DFT results

Crystal, Space group, Method, Computed onset–gap separation (E_onset − E_gap) [eV], Photon energy hν at the 10 per micron onset of direct absorption [eV], Absorption coefficient at 589 nm from direct transitions [per μm], Ideal solar cell efficiency for a 0.5 μm thick absorber with direct absorption only [%]
InS, R-3m, r²SCAN+rVV10 shifted to the HSE06 gap, 0.07, 3.42, 2.3, 25.9